When monoclinic Zn₄BeMgSe₂Te₄ (Cm, No. 8) is calculated with PET-OMAD-S+D3(BJ) (machine-learned potential), the transverse wave speed cT in a polycrystalline solid is 2.080 km s⁻¹ and the ΘD (elastic) is 238.0 K.